Calculated properties

Q: What does DD-r²SCAN give for a nitrogen interstitial defect in ordered Hf$_{0.5}$Zr$_{0.5}$O$_{2}$ (Pc, No. 7) (overall spin moment 1 μB when the defect charge is +2, 0 μB when it is +1, metastable arrangement when it is +1) (remark: such values missed their lab check)?
A: The free-to-bound emission linewidth at 0 K (electron capture in charge state +2) is 0.67 eV.

Q: What does HSE06 give for a nitrogen interstitial defect in m-zirconium oxide (M$_{tot}$ = 0 μ_B at q = +3, M$_{tot}$ = 1 μ_B at q = +2) (remark: such values missed their lab check)?
A: The free-to-bound emission linewidth at 0 K (electron capture in charge state +3) is 0.64 eV.

Q: What does DD-r²SCAN give for a carbon substitutional on oxygen in polar orthorhombic hafnium dioxide (Pca2$_{1}$, No. 29) (O site type: 4 × Hf at mean 2.18 Å, spin polarization 1 μB at q = +5 and 0 μB at q = +4) (remark: it has rearranged away from the named sites; one charge is never the lowest (negative U); an unsure charge correction; a lower structure may be missing; such values missed their lab check)?
A: The free-to-bound emission linewidth at 0 K (electron capture in charge state +5) is 0.66 eV.

Q: What does r2SCAN give for an osmium substitutional on germanium in rutile germanium oxide (M$_{tot}$ = 3 μ_B at q = +1, M$_{tot}$ = 2 μ_B at q = 0) (remark: the spin is unsure; such values missed their lab check)?
A: The free-to-bound emission linewidth at 0 K (electron capture in charge state +1) is 0.52 eV.

Q: What does HSE06 give for a copper interstitial defect complexed with a carbon substitutional on oxygen in alpha-quartz silicon(IV) oxide (P3$_{2}$21, No. 154) (overall spin moment 1 μB when the defect charge is -2, 0 μB when it is -3, metastable arrangement when it is -3) (remark: one charge is never the lowest (negative U); an unsure charge correction; such values missed their lab check)?
A: The emission FWHM at 0 K for hole capture in charge state -3 is 0.58 eV.

Q: What does DD-r²SCAN give for a fluorine interstitial defect complexed with a silicon vacancy in 4H-carborundum (h configuration on the Si sublattice, M(q = 0) = 1 μ_B, M(q = -1) = 2 μ_B) (remark: the spin is unsure; may be a broken-symmetry spin state; such values missed their lab check)?
A: The free-to-bound emission linewidth at 0 K (electron capture in charge state 0) is 0.28 eV and the emission FWHM at 0 K for hole capture in charge state -1 is 0.38 eV.

Task: estimate the HISS result for a selenium substitutional on oxygen in β-gallia (C2/m, No. 12) (O site type: 3 × Ga at mean 1.91 Å, spin polarization 1 μB at q = +1 and 0 μB at q = 0) (remark: one charge is never the lowest (negative U); such values missed their lab check).
Answer: free-to-bound emission linewidth at 0 K (electron capture in charge state +1) 0.50 eV

Q: What does DD-r²SCAN give for a substitutional cadmium impurity in cubic diamond (carbon) (M$_{tot}$ = 2 μ_B at q = 0, M$_{tot}$ = 1 μ_B at q = -1) (remark: such values missed their lab check)?
A: The free-to-bound emission linewidth at 0 K (electron capture in charge state 0) is 0.20 eV and the emission FWHM at 0 K for hole capture in charge state -1 is 0.19 eV.

Task: estimate the HSE06 result for Sc on Al's site next to a vacancy of Al in wurtzite AlN (P63mc) (net spin 3 μB at charge 0 and 2 μB at charge -1) (remark: the spin is unsure; such values missed their lab check).
Answer: free-to-bound emission linewidth at 0 K (electron capture in charge state 0) 0.46 eV and emission FWHM at 0 K for hole capture in charge state -1 0.43 eV

Task: estimate the HISS result for Al on Ga's site next to a vacancy of Ga in wurtzite GaN (P63mc) (net spin 3 μB at charge 0 and 2 μB at charge -1) (remark: the spin is unsure; such values missed their lab check).
Answer: free-to-bound emission linewidth at 0 K (electron capture in charge state 0) 0.43 eV and emission FWHM at 0 K for hole capture in charge state -1 0.42 eV

Task: estimate the DD-r²SCAN result for a phosphorus substitutional on silicon complexed with a phosphorus substitutional on silicon in beta-trisilicon tetranitride (M$_{tot}$ = 1 μ_B at q = -1, M$_{tot}$ = 0 μ_B at q = -2) (remark: it has rearranged away from the named sites; one charge is never the lowest (negative U); such values missed their lab check).
Answer: emission FWHM at 0 K for hole capture in charge state -2 0.66 eV

Task: estimate the DD-r²SCAN result for an aluminum substitutional on boron in hexagonal boron nitride (M$_{tot}$ = 1 μ_B at q = -1, M$_{tot}$ = 0 μ_B at q = -2) (remark: one charge is never the lowest (negative U); such values missed their lab check).
Answer: emission FWHM at 0 K for hole capture in charge state -2 0.63 eV

Task: estimate the HISS result for a lead substitutional on zinc in zincite (zinc monoxide) (M$_{tot}$ = 0 μ_B at q = +2, M$_{tot}$ = 1 μ_B at q = +1) (remark: such values missed their lab check).
Answer: free-to-bound emission linewidth at 0 K (electron capture in charge state +2) 0.51 eV

Q: What does r2SCAN give for Ti on La's site in hexagonal La2O3 (P-3m1) (net spin 1 μB at charge 0 and 0 μB at charge -1, in a metastable form at charge -1) (remark: the host also self-traps holes; such values missed their lab check)?
A: The emission FWHM at 0 K for hole capture in charge state -1 is 0.46 eV.

Task: estimate the DD-r²SCAN result for a carbon interstitial defect complexed with a substitutional tin impurity in diamond cubic elemental silicon (M$_{tot}$ = 0 μ_B at q = 0, M$_{tot}$ = 1 μ_B at q = -1) (remark: such values missed their lab check).
Answer: emission FWHM at 0 K for hole capture in charge state -1 0.12 eV

Task: estimate the HISS result for interstitial oxygen complexed with a tungsten substitutional on indium in InGaZnO$_{4}$ (indium gallium zinc oxide) (P2/m, No. 10) (with an ordered cation distribution, In sublattice site surrounded by 6 O at 2.19 Å on average, net spin moment 1 μB when the charge is +2 and 0 μB when it is +1, in a metastable geometry when it is +1) (remark: one charge is never the lowest (negative U); such values missed their lab check).
Answer: free-to-bound emission linewidth at 0 K (electron capture in charge state +2) 0.47 eV